BaMgAg2In (I-4m2) | DFT-HSE06 (remark: doubtful: it includes the strain energy of another functional's geometry) | formation energy -0.28 eV per atom
BaMgCu2 (R-3m) | DFT-r2SCAN | formation energy -0.03 eV per atom
K4InBr5 (I4/m) | r2SCAN+D4 | formation energy -1.86 eV per atom
MnIrCl6 (C2), sheet, 1 layer | r2SCAN+rVV10 | formation energy -1.02 eV per atom
Ge2SnSiO8 (Imm2) | DFT (LDA) (remark: doubtful: it includes the strain energy of another functional's geometry) | formation energy -2.22 eV per atom
MoCo3Si2Ge2 (P1) | DFT-PBEsol | formation energy -0.34 eV per atom
TaMo2MnRu2 (I4/mmm) | r2SCAN+rVV10 (remark: doubtful: it includes the strain energy of another functional's geometry) | formation energy 0.07 eV per atom
MgIn2 (C2/c) | r2SCAN+D3(BJ) (remark: doubtful: it includes the strain energy of another functional's geometry) | formation energy -0.10 eV per atom